Compound & Case & Theory & Remark & Result \\
\hline
amorphous GaZnO_x (Ga/Zn = 5/1) & O atom (bonded to 2 Ga and 1 Zn; 3.43 Å from the defect) at interstitial H (charge +1; as a hydroxyl; nearest metals Ga at 2.3 Å, Ga at 2.8 Å, Ga at 2.9 Å, Zn at 2.9 Å and Ga at 3.1 Å) & r2SCAN & not checked against measurements; a learned potential made the glass; without the cell's charged background, about 0.2 eV higher per unit of positive charge; with the core hole its sign may differ & O 1s XPS binding energy shift (initial-state approximation) referenced to the mean of all O sites in the defect-free film -0.22 eV; O 1s binding energy shift in the initial-state approximation, relative to the same atom without the defect -0.03 eV \\
amorphous In-Ga-Zn oxide (In:Ga:Zn = 1:4:1) & O atom (bonded to 1 In, 1 Ga and 1 Zn; 2.78 Å from the defect) at an O vacancy holding one H (charge -1; as H on metal; the missing O was bonded to 1 In and 2 Ga; nearest metals In at 1.8 Å, Ga at 1.8 Å, Ga at 2.4 Å, Ga at 3.2 Å and Ga at 3.3 Å) & r2SCAN & not checked against measurements; a learned potential made the glass; metals trap two of the electrons, and in HSE06 such forms are almost never as stable as charge +1; without the cell's charged background, about 0.2 eV higher per unit of positive charge; with the core hole its sign may differ & O 1s XPS binding energy shift (initial-state approximation) referenced to the mean of all O sites in the defect-free film -0.51 eV; O 1s binding energy shift in the initial-state approximation, relative to the same atom without the defect 0.03 eV \\
amorphous Ga-Zn oxide (Ga:Zn = 1:5) & O atom (bonded to 1 Ga and 2 Zn; to 1 Ga and 3 Zn without the defect; 2.52 Å from the defect) at an O vacancy holding two H (charge 0; as two H on metals; the missing O was bonded to 1 Ga and 3 Zn; nearest metals Zn at 1.6 Å, Ga at 2.0 Å, Zn at 2.2 Å, Zn at 2.3 Å and Ga at 3.3 Å) & r2SCAN & not checked against measurements; a learned potential made the glass; with the core hole its sign may differ & O 1s XPS binding energy shift (initial-state approximation) referenced to the mean of all O sites in the defect-free film -0.13 eV; O 1s binding energy shift in the initial-state approximation, relative to the same atom without the defect -0.31 eV \\
amorphous GaZnO_x (Ga/Zn = 1/1) & O atom (bonded to 1 Ga and 2 Zn; 3.40 Å from the defect) at interstitial H (charge +1; as a hydroxyl; nearest metals Ga at 2.4 Å, Zn at 2.6 Å, Zn at 2.9 Å, Ga at 3.2 Å and Zn at 3.2 Å) & r2SCAN & not checked against measurements; a learned potential made the glass; includes a lasting rearrangement of the glass; without the cell's charged background, about 0.2 eV higher per unit of positive charge; with the core hole its sign may differ & O 1s XPS binding energy shift (initial-state approximation) referenced to the mean of all O sites in the defect-free film -0.37 eV; O 1s binding energy shift in the initial-state approximation, relative to the same atom without the defect 0.10 eV \\
amorphous 2:1:2 indium-gallium-zinc oxide & O atom (bonded to 2 Ga and 1 Zn; 3.81 Å from the defect) at an O vacancy holding one H (charge +1; as H on metal; the missing O was bonded to 2 In and 1 Zn; nearest metals In at 2.1 Å, Zn at 2.5 Å, Zn at 2.6 Å, In at 2.7 Å and Zn at 3.2 Å) & r2SCAN & not checked against measurements; a learned potential made the glass; without the cell's charged background, about 0.2 eV higher per unit of positive charge; with the core hole its sign may differ & O 1s XPS binding energy shift (initial-state approximation) referenced to the mean of all O sites in the defect-free film 0.28 eV; O 1s binding energy shift in the initial-state approximation, relative to the same atom without the defect 0.00 eV \\
amorphous InZnO_x (In/Zn = 1/5) & O atom (bonded to 1 In and 3 Zn; 3.09 Å from the defect) at interstitial H (charge -1; as a hydroxyl; nearest metals Zn at 2.0 Å, Zn at 2.3 Å, Zn at 2.5 Å, Zn at 2.5 Å and Zn at 2.8 Å) & r2SCAN & not checked against measurements; a learned potential made the glass; it may ionize in a larger cell; metals trap two of the electrons, and in HSE06 such forms are almost never as stable as charge +1; without the cell's charged background, about 0.2 eV higher per unit of positive charge; with the core hole its sign may differ & O 1s XPS binding energy shift (initial-state approximation) referenced to the mean of all O sites in the defect-free film 0.18 eV; O 1s binding energy shift in the initial-state approximation, relative to the same atom without the defect 0.07 eV \\
amorphous 5:1:6 indium-gallium-zinc oxide & O atom (bonded to 4 In; 2.99 Å from the defect) at an O vacancy (charge +2; the missing O was bonded to 2 In and 2 Zn; nearest metals Zn at 2.1 Å, In at 2.2 Å, In at 2.6 Å, Zn at 2.8 Å and Zn at 3.1 Å) & r2SCAN & not checked against measurements; a learned potential made the glass; without the cell's charged background, about 0.2 eV higher per unit of positive charge; with the core hole its sign may differ & O 1s XPS binding energy shift (initial-state approximation) referenced to the mean of all O sites in the defect-free film -0.01 eV; O 1s binding energy shift in the initial-state approximation, relative to the same atom without the defect 0.20 eV \\
amorphous In-Zn oxide (In:Zn = 2:1) & O atom (bonded to 2 In and 1 Zn; 3.32 Å from the defect) at interstitial H (charge +1; as a hydroxyl; nearest metals In at 2.6 Å, In at 2.6 Å, In at 2.9 Å, In at 3.4 Å and In at 3.5 Å) & r2SCAN & not checked against measurements; a learned potential made the glass; without the cell's charged background, about 0.2 eV higher per unit of positive charge; with the core hole its sign may differ & O 1s XPS binding energy shift (initial-state approximation) referenced to the mean of all O sites in the defect-free film -0.46 eV; O 1s binding energy shift in the initial-state approximation, relative to the same atom without the defect 0.04 eV \\
amorphous In-Zn oxide (In:Zn = 5:1) & O atom (bonded to 3 In and 1 Zn; 3.66 Å from the defect) at interstitial H (charge +1; as a hydroxyl; nearest metals In at 2.6 Å, In at 2.7 Å, In at 2.8 Å, In at 2.9 Å and In at 3.0 Å) & r2SCAN & not checked against measurements; a learned potential made the glass; without the cell's charged background, about 0.2 eV higher per unit of positive charge; with the core hole its sign may differ & O 1s XPS binding energy shift (initial-state approximation) referenced to the mean of all O sites in the defect-free film 0.18 eV; O 1s binding energy shift in the initial-state approximation, relative to the same atom without the defect 0.04 eV \\
amorphous 4:1:1 indium-gallium-zinc oxide & O atom (bonded to 3 In; 3.14 Å from the defect) at an O vacancy holding two H (charge +2; as one H on metal and a hydroxyl; the missing O was bonded to 4 In; nearest metals In at 2.1 Å, In at 2.3 Å, In at 2.5 Å, In at 2.6 Å and Ga at 3.3 Å) & r2SCAN & not checked against measurements; a learned potential made the glass; without the cell's charged background, about 0.2 eV higher per unit of positive charge; with the core hole its sign may differ & O 1s XPS binding energy shift (initial-state approximation) referenced to the mean of all O sites in the defect-free film 0.27 eV; O 1s binding energy shift in the initial-state approximation, relative to the same atom without the defect 0.14 eV \\
amorphous In-Ga oxide (In:Ga = 2:1) & O atom (neighbours Ga at 1.84 Å (which has 5 O), In at 2.09 Å (4 O), In at 2.17 Å (5 O); 2.44 Å from the defect) at an O vacancy holding two H (charge 0; as two H on metals; the missing O was bonded to 2 In and 1 Ga; nearest metals Ga at 1.9 Å, In at 2.0 Å, In at 2.1 Å, In at 3.4 Å and In at 3.8 Å) & r2SCAN & not checked against measurements; a learned potential made the glass; the structure isn't a minimum in HSE06; includes a lasting rearrangement of the glass; with the core hole its sign may differ & O 1s XPS binding energy shift (initial-state approximation) referenced to the mean of all O sites in the defect-free film -0.21 eV; O 1s binding energy shift in the initial-state approximation, relative to the same atom without the defect -0.78 eV \\
amorphous 3:2:1 indium-gallium-zinc oxide & O atom (bonded to 4 In; 3.43 Å from the defect) at an O vacancy (charge 0; the missing O was bonded to 1 In, 1 Ga and 1 Zn; nearest metals In at 1.8 Å, Ga at 2.5 Å, Zn at 2.6 Å, Zn at 2.7 Å and In at 3.3 Å) & r2SCAN & not checked against measurements; a learned potential made the glass; it may ionize in a larger cell; with the core hole its sign may differ & O 1s XPS binding energy shift (initial-state approximation) referenced to the mean of all O sites in the defect-free film -0.11 eV; O 1s binding energy shift in the initial-state approximation, relative to the same atom without the defect -0.09 eV \\
amorphous InGaZnO4 (cooled at 3 K/ps) & O atom (bonded to 1 In, 1 Ga and 1 Zn; 3.04 Å from the defect) at an O vacancy holding two H (charge 0; as two H on metals; the missing O was bonded to 2 In and 2 Zn; nearest metals In at 2.0 Å, Zn at 2.0 Å, Zn at 2.2 Å, In at 2.7 Å and Ga at 3.3 Å) & r2SCAN & not checked against measurements; a learned potential made the glass; with the core hole its sign may differ & O 1s XPS binding energy shift (initial-state approximation) referenced to the mean of all O sites in the defect-free film -0.11 eV; O 1s binding energy shift in the initial-state approximation, relative to the same atom without the defect 0.18 eV \\
amorphous 1:1:2 indium-gallium-zinc oxide & O atom (bonded to 1 Ga and 3 Zn; 3.36 Å from the defect) at an O vacancy (charge +2; the missing O was bonded to 1 Ga and 3 Zn; nearest metals Zn at 1.7 Å, Zn at 2.4 Å, Ga at 2.4 Å, Zn at 3.0 Å and Ga at 3.3 Å) & r2SCAN & not checked against measurements; a learned potential made the glass; includes a lasting rearrangement of the glass; without the cell's charged background, about 0.2 eV higher per unit of positive charge; with the core hole its sign may differ & O 1s XPS binding energy shift (initial-state approximation) referenced to the mean of all O sites in the defect-free film 0.51 eV; O 1s binding energy shift in the initial-state approximation, relative to the same atom without the defect -0.03 eV \\
amorphous 2:1:1 indium-gallium-zinc oxide & O atom (bonded to 3 In and 1 Ga; 3.88 Å from the defect) at interstitial H (charge -1; as a hydroxyl; nearest metals In at 2.4 Å, Ga at 2.5 Å, In at 2.8 Å, In at 2.8 Å and In at 3.2 Å) & r2SCAN & not checked against measurements; a learned potential made the glass; it may ionize in a larger cell; metals trap two of the electrons, and in HSE06 such forms are almost never as stable as charge +1; includes a lasting rearrangement of the glass; without the cell's charged background, about 0.2 eV higher per unit of positive charge; with the core hole its sign may differ & O 1s XPS binding energy shift (initial-state approximation) referenced to the mean of all O sites in the defect-free film 0.30 eV; O 1s binding energy shift in the initial-state approximation, relative to the same atom without the defect 0.10 eV \\
amorphous In2O3 & O atom (bonded to 4 In; 2.87 Å from the defect) at an O vacancy holding two H (charge 0; as two H on metals; the missing O was bonded to 3 In; nearest metals In at 2.2 Å, In at 2.3 Å, In at 2.4 Å, In at 3.2 Å and In at 3.2 Å) & r2SCAN & not checked against measurements; a learned potential made the glass; with the core hole its sign may differ & O 1s XPS binding energy shift (initial-state approximation) referenced to the mean of all O sites in the defect-free film 0.13 eV; O 1s binding energy shift in the initial-state approximation, relative to the same atom without the defect -0.08 eV \\
amorphous InGaZnO4 with an amorphous Al2O3 overlayer & model's only O atom bonded to three Al and one Zn in the amorphous Al2O3 in a stack & PBEsol on HSE06 geometries & atoms' shifts narrowly missed their lab check; one small model of the interface & oxygen 1s core-level binding-energy shift (initial state) from the average over the amorphous Al2O3 interior 0.23 eV \\
Ga2O3 with an amorphous structure & O atom (bonded to 3 Ga; 2.79 Å from the defect) at an O vacancy holding one H (charge +1; as H on metal; the missing O was bonded to 3 Ga; nearest metals Ga at 1.7 Å, Ga at 1.9 Å, Ga at 2.3 Å, Ga at 3.0 Å and Ga at 3.7 Å) & r2SCAN & not checked against measurements; a learned potential made the glass; without the cell's charged background, about 0.2 eV higher per unit of positive charge; with the core hole its sign may differ & O 1s XPS binding energy shift (initial-state approximation) referenced to the mean of all O sites in the defect-free film 0.19 eV; O 1s binding energy shift in the initial-state approximation, relative to the same atom without the defect 0.12 eV \\
amorphous GaZnO_x (Ga/Zn = 1/2) & O atom (bonded to 4 Zn; 3.97 Å from the defect) at interstitial H (charge +1; as a hydroxyl; nearest metals Ga at 2.4 Å, Zn at 2.4 Å, Zn at 2.5 Å, Zn at 2.9 Å and Zn at 3.0 Å) & r2SCAN & not checked against measurements; a learned potential made the glass; includes a lasting rearrangement of the glass; without the cell's charged background, about 0.2 eV higher per unit of positive charge; with the core hole its sign may differ & O 1s XPS binding energy shift (initial-state approximation) referenced to the mean of all O sites in the defect-free film 0.06 eV; O 1s binding energy shift in the initial-state approximation, relative to the same atom without the defect 0.05 eV \\
amorphous 3:1:2 indium-gallium-zinc oxide & O atom (bonded to 2 In, 1 Ga and 1 Zn; 3.34 Å from the defect) at an O vacancy (charge 0; the missing O was bonded to 4 In; nearest metals In at 2.0 Å, In at 2.1 Å, In at 2.2 Å, In at 2.6 Å and Ga at 3.5 Å) & r2SCAN & not checked against measurements; a learned potential made the glass; includes a lasting rearrangement of the glass; with the core hole its sign may differ & O 1s XPS binding energy shift (initial-state approximation) referenced to the mean of all O sites in the defect-free film 0.27 eV; O 1s binding energy shift in the initial-state approximation, relative to the same atom without the defect 0.00 eV \\
amorphous InZnO_x (In/Zn = 1/2) & O atom (neighbours Zn at 2.00 Å (which has 3 O), Zn at 2.02 Å (4 O), In at 2.11 Å (4 O), In at 2.31 Å (6 O); 2.66 Å from the defect) at an O vacancy (charge 0; the missing O was bonded to 2 In and 2 Zn; nearest metals In at 1.8 Å, Zn at 1.8 Å, Zn at 2.5 Å, In at 2.7 Å and Zn at 3.1 Å) & r2SCAN & not checked against measurements; a learned potential made the glass; with the core hole its sign may differ & O 1s XPS binding energy shift (initial-state approximation) referenced to the mean of all O sites in the defect-free film 0.62 eV; O 1s binding energy shift in the initial-state approximation, relative to the same atom without the defect 0.30 eV \\
amorphous 10:1:1 indium-gallium-zinc oxide & O atom (bonded to 3 In and 1 Ga; 3.67 Å from the defect) at two interstitial H from a split H2 (charge 0; as one H on metal and a hydroxyl; the metals nearest to either H are In at 1.9 Å, In at 2.0 Å, In at 2.5 Å, In at 2.6 Å and In at 2.7 Å) & r2SCAN & not checked against measurements; a learned potential made the glass; with the core hole its sign may differ & O 1s XPS binding energy shift (initial-state approximation) referenced to the mean of all O sites in the defect-free film 0.47 eV; O 1s binding energy shift in the initial-state approximation, relative to the same atom without the defect -0.01 eV \\
amorphous Ga-Zn oxide (Ga:Zn = 2:1) & O atom (bonded to 2 Ga and 1 Zn; 3.41 Å from the defect) at an O vacancy (charge 0; the missing O was bonded to 3 Ga; nearest metals Ga at 1.4 Å, Ga at 1.9 Å, Ga at 2.7 Å, Zn at 3.2 Å and Ga at 3.5 Å) & r2SCAN & not checked against measurements; a learned potential made the glass; with the core hole its sign may differ & O 1s XPS binding energy shift (initial-state approximation) referenced to the mean of all O sites in the defect-free film -0.41 eV; O 1s binding energy shift in the initial-state approximation, relative to the same atom without the defect -0.26 eV \\
amorphous 1:3:2 indium-gallium-zinc oxide & O atom (bonded to 2 Ga and 1 Zn; 2.81 Å from the defect) at an O vacancy holding two H (charge +2; as one H on metal and a hydroxyl; the missing O was bonded to 1 Ga and 3 Zn; nearest metals Zn at 1.8 Å, Zn at 1.9 Å, Ga at 2.2 Å, Zn at 2.9 Å and Ga at 3.3 Å) & r2SCAN & not checked against measurements; a learned potential made the glass; without the cell's charged background, about 0.2 eV higher per unit of positive charge; with the core hole its sign may differ & O 1s XPS binding energy shift (initial-state approximation) referenced to the mean of all O sites in the defect-free film 0.07 eV; O 1s binding energy shift in the initial-state approximation, relative to the same atom without the defect 0.04 eV \\